Simulation summary

Q: What does r2SCAN + one-dimensional multiphonon theory with HSE06 coupling give for niobium at the hafnium position (Nb_{Hf}) in monoclinic HfO2 (spin magnetic moments of 1 and 2 μB in charge states 0 and -1, respectively) (remark: from an extrapolated curve; such values missed their lab check badly, and real capture can be far faster)?
A: The direct MPE electron capture cross section at 300 K (initial charge 0) is 2.6e-15 cm².

Task: estimate the r2SCAN + one-dimensional multiphonon theory with HSE06 coupling result for chromium at the gallium position (Cr_{Ga}) in GaN (spin magnetic moments of 2 and 3 μB in charge states +1 and 0, respectively) (remark: such values missed their lab check badly, and real capture can be far faster).
Answer: σp (direct multiphonon, 300 K, q = 0) 1.5e-19 cm²

Task: estimate the r2SCAN + one-dimensional multiphonon theory with HSE06 coupling result for osmium at the gallium position (Os_{Ga}) in InGaZnO4 (P2/m, monoclinic) (ordered cation arrangement, net magnetization 2 μB (q = +1), 3 μB (q = 0)) (remark: a lower electronic state was found; one charge would lose its carrier to a band; such values missed their lab check badly, and real capture can be far faster).
Answer: σp (direct multiphonon, 300 K, q = 0) 2.3e-19 cm²

Task: estimate the r2SCAN + one-dimensional multiphonon theory with HSE06 coupling result for Ti on Si's site in 4H-SiC (P63mc) (on the quasi-cubic site of Si, net spin 0 μB at charge 0 and 1 μB at charge -1) (remark: one charge would lose its carrier to a band; such values missed their lab check badly, and real capture can be far faster).
Answer: direct MPE electron capture cross section at 300 K (initial charge 0) 7.7e-20 cm²

Task: estimate the HISS + one-dimensional multiphonon theory with HSE06 coupling result for a complex of a silicon antisite on the nitrogen site and a nitrogen vacancy (Si_{N}–V_{N}) in β-Si3N4 (3-fold Si-coordinated N site (mean distance 1.73 Å) and 3-fold Si-coordinated N site (mean distance 1.74 Å), total magnetic moment 0 μB for q = +2 and 1 μB for q = +1, metastable configuration for q = +2) (remark: depends on where the coupling is taken; such values missed their lab check badly, and real capture can be far faster).
Answer: σp (direct multiphonon, 300 K, q = +1) 2.4e-20 cm²